compound & symmetry & system & theory & relaxed interlayer distance between layers 1 and 2 from the top [Å] & relaxed interlayer distance between layers 2 and 3 from the top [Å] & relaxed interlayer distance between layers 3 and 4 from the top [Å] \\
\hline
Re & P63/mmc & free-standing 1.12 nm thick (0001) film, 5 atomic layers & r2SCAN meta-GGA & 2.115 & 2.269 & 2.269 \\